r²SCAN run on Hf12O23 (P1) finished: bulk modulus = 183 GPa